Computed values

At the r2SCAN molecular dynamics level, the recoil ejection of H2O from the surface of hydroxylated monoclinic HfO2(-111), with 2.3 terminal OH and 2.3 bridging OH per nm², then modified (added HCl: 0.8 per nm²) (kick along the outward normal to the group H2O as a whole, which has 1 O-Hf bond to the surface and whose O lies 0.59 Å below the highest atom, 1.31 nm² cell at 0 K, one trajectory after a recoil of 1.709 eV) (remark: may be off, as the trajectory didn't conserve energy well) shows an instantaneous restoring force experienced by the H2O moiety at time 13.3 fs of 1.13 eV/Å, an instantaneous restoring force experienced by the H2O moiety at time 28.3 fs of 0.70 eV/Å, an instantaneous restoring force experienced by the H2O moiety at time 47.8 fs of 0.42 eV/Å, an instantaneous restoring force experienced by the H2O moiety at time 70.3 fs of 0.21 eV/Å and an instantaneous restoring force experienced by the H2O moiety at time 97.3 fs of 0.11 eV/Å.
According to ωB97M-V//ωB97X-D3(BJ), the gas-phase abstraction Ru(acac)3 + OH → Ru(CH3C(O)CHC(CH2)O)(acac)2 + H2O (acac: acetylacetonate) (remark: this method missed its lab check on transition metals' reaction enthalpies) has a ΔH_r(T = 298 K) of -99.0 kJ/mol, a reaction Gibbs energy Δ_rG at 100 °C and 1 bar of -100.7 kJ/mol, a reaction Gibbs energy Δ_rG at 200 °C and 1 bar of -101.4 kJ/mol, a reaction Gibbs energy Δ_rG at 300 °C and 1 bar of -102.1 kJ/mol and a reaction Gibbs energy Δ_rG at 400 °C and 1 bar of -102.9 kJ/mol.
At the HSE06 hybrid DFT level, Zn incorporated on the Ge sublattice in rutile GeO2 (charge -1, spin 1/2, about D2h symmetry, nucleus: Ge with 6 O at 1.87 to 1.92 Å, 3.42 Å from the atom with the most spin, mean of 4 alike) shows a C_Q(⁷³Ge) of 13.5 MHz, a quadrupolar asymmetry parameter η_Q of 0.02, a ∫(ρ↑ − ρ↓) dV over the atom's Voronoi cell of -0.001 electrons, a spin-up minus spin-down s occupation in the atom's PAW sphere of -0.001 electrons, an integrated p spin density inside the atomic PAW sphere of -0.001 electrons and an atomic d spin population ρ_d (PAW sphere) of 0.001 electrons.
At the HSE06 on r2SCAN geometries level, an O atom (bonded to 2 In and 1 Ga at 1.82 to 2.17 Å) in In-Ga-O in the amorphous phase (In:Ga at. ratio 2:1) (defect-free, quenched sample 8) (remark: such values missed their lab check; a learned potential made the glass) shows a ¹⁷O quadrupole coupling C_Q (eQV_zz/h) of 3.50 MHz.
At the r2SCAN on HSE06 geometries level, a B antisite on the N site neighboring the N vacancy in h-BN (at the measured lattice, charge 0, spin 1/2, about Cs symmetry, nucleus: B with 3 B at 1.58 to 1.63 Å, part of the defect and with the most spin) shows a C_Q(¹¹B) of 4.51 MHz and a ∫(ρ↑ − ρ↓) dV over the atom's Voronoi cell of 0.386 electrons.
At the ωB97X-D3(BJ) level, gaseous Ti(CH2tBu)Cl3⁻ (doublet, anion of: trichloro(neopentyl)titanium) shows a Hirshfeld partial charge on titanium of 0.29 e, a Hirshfeld charge on the neopentyl ligand of -0.32 e, a least positive chlorine partial atomic charge (Hirshfeld) of -0.34 e, a most positive Cl net atomic charge by Hirshfeld partitioning of -0.30 e, a Hirshfeld atomic spin population of titanium of 0.91 and a Hirshfeld spin population on the neopentyl ligand of 0.02.
At the r2SCAN meta-GGA level, an O atom (bonded to 1 In and 3 Zn at 1.92 to 2.13 Å) in amorphous In-Ga-Zn oxide (In:Ga:Zn = 2:1:2) (defect-free, quenched sample 5) (remark: such values missed their lab check; a learned potential made the glass) shows a ¹⁷O quadrupole coupling C_Q (eQV_zz/h) of -1.98 MHz and a η_Q of 0.46.
According to HSE06-D3(BJ)//r2SCAN+rVV10, the etch step (*Ge)2(*GeH)GeF + HF(g) + H2O(g) → (*Ge)2GeF2 + *GeH2 + H2O(g) (HF breaking the Ge-Ge dimer bond, with H2O as the proton's relay) on Ge(100)-(2×1):H with one H per dimer atom (1.28 nm² cell) (remark: not checked against measurements) has an E_coads (both molecules before reaction, negative when bound) of -0.98 eV.
At the transition-state theory with Eckart tunneling on PBE0-D3(BJ)//ωB97X-D3(BJ) level, WBr5 + CH3OH → W(CH3O)Br4 + HBr (gas-phase protonolysis) (remark: the same calculation in ωB97M-V missed its lab check on rates; strong spin-orbit coupling is left out) shows a log10 rate constant (cm3 molecule-1 s-1, 100 °C, high-P limit) of -14.4, a log10 rate constant (cm3 molecule-1 s-1, 200 °C, high-P limit) of -14.4, a log10 rate constant (cm3 molecule-1 s-1, 300 °C, high-P limit) of -14.4 and a log10 rate constant (cm3 molecule-1 s-1, 400 °C, high-P limit) of -14.4.
At the RPBE//rev-vdW-DF2 level, (CH3)3CN* release from Mo((CH3)3CN)2(N(CH3)2)2* to form Mo((CH3)3CN)(N(CH3)2)2* on Mo(321) bearing a coadsorbed Si layer of 5.4 atoms per nm² (1.67 nm² cell) shows a saddle-point energy with respect to the gaseous reactant of 1.64 eV.
At the HSE06 hybrid DFT level, substitutional O at the C site near the interface between SiO2 and the polar faces of 4H-SiC (3.6 Å into the 4H-SiC from interface 2, the C face, (000-1), of 4H-SiC against SiO2, at a site bonded to 4 Si) (remark: one site in one model) shows a net spin moment, q = -1 of 1 Bohr magnetons, a length of the shortest bond formed by the O atom, with Si, charge state -1 of 1.826 Å, an IAO charge of the O atom, charge state -1 of -0.82 e and a Hirshfeld spin on the main spin-bearing atom, Si, q = -1 of 0.09 Bohr magnetons.
According to ωB97M-V//ωB97X-D3(BJ), the reactant complex for gas-phase abstraction from Al(C2H5)3 by atomic oxygen to give Al(C2H4)(C2H5)2 and OH (triplet) (remark: not checked against measurements) has an enthalpy at 298 K with respect to the infinitely separated reactants of -196.4 kJ/mol.